## CoMoP2 (P63/mmc)
r2SCAN results
remark: doubtful
density of states within about 0.2 eV of the Fermi level: 0.453 states/eV per atom

## scheelite-type LuVO4, Sr_V, 1 in 8
HISS results
computed gap between filled and empty levels: 0.359 eV
net spin moment of the cell: 3 μB
largest spin moment on one atom: 0.591 μB

## In2GaBP4 (Pmm2, no. 25)
HSE06 results
volume: 20.2 Å³ per atom

## Ta2Se9 (P-1, no. 2), V_Se[0] (site 7 of 9), 44-atom cell
r²SCAN+D3(BJ) results
mean outward shift of the defect site's first shell of neighbours: -0.518 Å
largest shift of a host atom: 1.577 Å

## In4Ag7AuBi2Sb2 (Cm, no. 8)
r2SCAN results
mean distance from Au to its 9 nearest neighbours: 2.951 Å
mean distance from Ag to its 9 nearest neighbours: 2.990 Å

## MnTa2S6 (C2/m, no. 12)
SOGGA results
remark: doubtful: it includes the strain energy of another functional's geometry
energy of formation: -0.90 eV per atom

## Y5PtS4(100) slab (I4/mmm, no. 139), 5.9 Å film
r²SCAN+SOC results
work function: 2.84 eV

## Co2AlSi2 (P-3m1, no. 164), Cd_Al, 1 in 9
r²SCAN+rVV10+SOC results
density of states within about 0.4 eV of the Fermi level: 0.350 states/eV per atom

## Y3ZnGa2 (P-3m1, no. 164), V_Y[0] (next to 7 Ga and 1 Zn), 36-atom cell
HSE06 results
density of states within about 0.4 eV of the Fermi level: 0.472 states/eV per atom

## Zn2PN3 (Cm, no. 8)
r2SCAN results
lattice constant a: 5.449 Å
lattice constant b: 9.335 Å
lattice constant c: 4.927 Å

## BaAlP2O8 (P-3m1, no. 164), Te_P, 16.7% Te
r²SCAN+D4 results
density of states within about 0.4 eV of the Fermi level: 0.494 states/eV per atom

## Fe3O4 (I41/amd, no. 141), As_O, 1 in 16
PBEsol results
remark: doubtful
substitution energy: 4.21 eV

## Sr2La2O5(001) slab (Cmce, no. 64), 13.6 Å film
HSE06 results
ionization potential: 4.76 eV

## Sr5SSe4(100) slab (I4/mmm, no. 139), 4.4 Å film
HISS results
ionization potential: 5.39 eV

## Cr3Ni5 (Cmmm, no. 65), V_Ni[0] (site 1 of 3), 32-atom cell, Ni-rich
r2SCAN results
remark: doubtful
defect formation energy: 3.00 eV

## ZrSnS2Se2 (P-1, no. 2)
HSE06+D3(BJ) results
computed widest gap near the Fermi level: 0.401 eV
computed gap between filled and empty levels: 0.401 eV